Computed values

Calculations on a F_i center in Sc4As3Te (space group Cmmm, #65) with DFT (r2SCAN) yield a binding energy of an extra fluorine atom to the host lattice of 2.53 eV, a change in cell volume induced by one extra fluorine atom of 12.8 Å^3 and a F-induced change in net cell magnetic moment (one atom added) of 0.00 μB. Calculations on a F_i center in LuBiO2 (space group R-3m, #166) with DFT (r2SCAN) yield a binding energy of an extra fluorine atom to the host lattice of 2.79 eV, a change in cell volume induced by one extra fluorine atom of 5.9 Å^3 and a F-induced change in net cell magnetic moment (one atom added) of 0.00 μB. With DFT (r2SCAN), we obtain for a F_i center in Ta2S (space group Pbcm, #57) a binding energy of an extra fluorine atom to the host lattice of 1.97 eV, a change in cell volume induced by one extra fluorine atom of 18.9 Å^3 and a F-induced change in net cell magnetic moment (one atom added) of 0.00 μB. Calculations on interstitial F in Hf11N12 (space group P-1) with DFT (r2SCAN) yield a binding energy of an extra fluorine atom to the host lattice of 1.68 eV, a change in cell volume induced by one extra fluorine atom of 7.0 Å^3 and a F-induced change in net cell magnetic moment (one atom added) of 0.00 μB. With DFT (r2SCAN), we obtain for interstitial F in Mo5C2 (space group C2/c) a binding energy of an extra fluorine atom to the host lattice of 0.16 eV, a change in cell volume induced by one extra fluorine atom of 10.4 Å^3 and a F-induced change in net cell magnetic moment (one atom added) of 0.00 μB. Calculations on a F_i center in ThMg15 (space group P-6m2, #187) with DFT (r2SCAN) yield a binding energy of an extra fluorine atom to the host lattice of 4.65 eV, a change in cell volume induced by one extra fluorine atom of 8.2 Å^3 and a F-induced change in net cell magnetic moment (one atom added) of 0.00 μB. Calculations on a F_i center in Sc2Rh6P (space group Fm-3m, #225) with DFT (r2SCAN) yield a binding energy of an extra fluorine atom to the host lattice of 0.98 eV, a change in cell volume induced by one extra fluorine atom of 9.6 Å^3 and a F-induced change in net cell magnetic moment (one atom added) of 0.00 μB. With DFT (r2SCAN), we obtain for a F_i center in ScZr3N4 (space group Pm-3m, #221) a binding energy of an extra fluorine atom to the host lattice of 0.43 eV, a change in cell volume induced by one extra fluorine atom of 11.5 Å^3 and a F-induced change in net cell magnetic moment (one atom added) of 0.00 μB. With DFT (r2SCAN), we obtain for a F_i center in MnFe14Si (space group Cmmm, #65) a binding energy of an extra fluorine atom to the host lattice of 0.00 eV, a change in cell volume induced by one extra fluorine atom of 16.4 Å^3 and a F-induced change in net cell magnetic moment (one atom added) of 2.93 μB. Calculations on a F_i center in ordered MgTe0.75S0.25 (space group Pmm2, #25) with r2SCAN+rVV10 (remark: may include the filling of a band) yield a binding energy of an extra fluorine atom to the host lattice of 3.59 eV. Calculations on a F_i center in IrGe (space group Pnma, #62) with DFT (r2SCAN) yield a binding energy of an extra fluorine atom to the host lattice of -0.16 eV, a change in cell volume induced by one extra fluorine atom of 17.8 Å^3 and a F-induced change in net cell magnetic moment (one atom added) of 0.00 μB. Calculations on a F_i center in ZnMoN2 (space group P63mc, #186) with DFT (r2SCAN) yield a binding energy of an extra fluorine atom to the host lattice of 1.05 eV, a change in cell volume induced by one extra fluorine atom of 8.8 Å^3 and a F-induced change in net cell magnetic moment (one atom added) of 0.00 μB. Calculations on a F_i center in YZrN2 (space group R-3m, #166) with DFT (r2SCAN) yield a binding energy of an extra fluorine atom to the host lattice of 1.93 eV, a change in cell volume induced by one extra fluorine atom of 11.2 Å^3 and a F-induced change in net cell magnetic moment (one atom added) of 0.00 μB.